Computed values

Calculations on Ba2AgRuO6 (Pmmn, orthorhombic) with r²SCAN yield a density of states at the Fermi energy of 0.31 per eV per atom. Calculations on YAg2SbSe4 (P2/m) with HSE yield a calculated lowest direct bandgap of 1.20 eV, a bandgap calculated with spin–orbit coupling (SOC) of 0.37 eV and a calculated direct gap E_g,dir with spin-orbit coupling included of 1.14 eV. With r²SCAN, we obtain for SrMgPtAg (R3m, rhombohedral) a worst-axis ρ_0λ of 24.9 ×10⁻¹⁶ Ω m². With r²SCAN, we obtain for Cs3SrZn2F9 (P-3m1) a 5p-projected electron count per Cs site in the occupied bands of 5.9, a Cs 5p-band center vs. VBM (occupied states) of -5.01 eV, a 3d-projected electron count per Zn site in the occupied bands of 10, a Zn 3d-band center vs. VBM (occupied states) of -2.89 eV, a 2p-projected electron count per F site in the occupied bands of 5.8 and a F 2p-band center vs. VBM (occupied states) of -1.71 eV. Calculations on Sc5Rh4Pd (P4/mmm, tetragonal) with r²SCAN yield a worst-axis ρ_0λ of 24.7 ×10⁻¹⁶ Ω m². With r²SCAN, we obtain for La4AuIn3 (P4/mmm) (remark: metallic, and in good metals electrons carry most of the heat) a Pugh's ratio B/G of 2.64, a longitudinal sound velocity of 3.25 km s⁻¹, a transverse sound velocity of 1.63 km s⁻¹, a mean acoustic wave velocity of 1.83 km s⁻¹, a T_Debye of 175 K and a minimum lattice thermal conductivity of 0.38 W/m-K. Calculations on Ag6Al (I4/mmm, tetragonal) with r²SCAN yield a 4d-projected electron count per Ag site in the occupied bands of 9.9, a band center ε_4d − E_F of occupied Ag states of -4.99 eV, a 3p-projected electron count per Al site in the occupied bands of 2.6 and a band center ε_3p − E_F of occupied Al states of -4.03 eV. With r²SCAN, we obtain for Eu2MgWO6 (I4/m, tetragonal) a first-neighbor distance r(W–O) of 1.93 Å, a first-neighbor distance r(Mg–O) of 2.05 Å and a first-neighbor distance r(Eu–O) of 2.54 Å.